crystal; space group; case; theory; result
V13Cr3; Amm2; neutral H interstitial, 32-atom cell; HSE12s; density of states within about 0.4 eV of the Fermi energy 1.017 states/eV per atom
monoclinic Ba7YAu2Ga2; Cm, #8; middle pair; PBEsol; "density of states within about 0.4 eV of the Fermi energy 0.933 states/eV per atom; binding energy E_b of the defect pair (negative for attraction) 0.080 eV"